Calculated properties

crystal	case	functional	remark	shortest Se–Nb separation, defect charge +2 [Å]	off-center displacement of Se (charge state +2) [Å]
α-NbO₂	Se_{O} defect, on the 16f site with 3 Nb neighbours at a mean 2.04 Å	r²SCAN	this charge state isn't settled	2.40	0.13